Simulation summary

compound, system, functional, remark, C_Q(¹⁷O) [MHz]
amorphous InGaZnO4 (cooled at 270 K/ps), "O atom (bonded to 1 In, 1 Ga and 1 Zn; to 2 In, 1 Ga and 1 Zn without the defect; 2.96 Å from the defect) at an O vacancy (charge +2; the missing O was bonded to 1 In and 3 Zn; nearest metals Zn at 1.9 Å, Zn at 2.1 Å, In at 2.6 Å, Zn at 2.9 Å and Ga at 3.3 Å)", HSE06 on r²SCAN geometries, "such values missed their lab check; a learned potential made the glass; includes a lasting rearrangement of the glass; the sign means little, as η is near 1", 2.15